Calculated properties

amorphous InGaZnO4, O atom (neighbours Ga at 1.85 Å (which has 4 O), Zn at 1.97 Å (4 O), Zn at 1.98 Å (4 O); 6.16 Å from the defect) at an O vacancy holding one H (charge 0; as H on metal; the missing O was bonded to 3 In and 1 Zn; nearest metals In at 2.1 Å, Zn at 2.3 Å, In at 2.5 Å, In at 2.8 Å and Ga at 3.0 Å) by HSE06 on r²SCAN geometries (remark: not checked against measurements; a learned potential made the glass; this form is never the stable one in HSE06) -> isotropic ¹⁷O hyperfine coupling -67.0 MHz, principal ¹⁷O hyperfine value (smallest in size) -56.3 MHz, principal ¹⁷O hyperfine value (middle in size) -56.6 MHz, principal ¹⁷O hyperfine value (largest in size) -88.0 MHz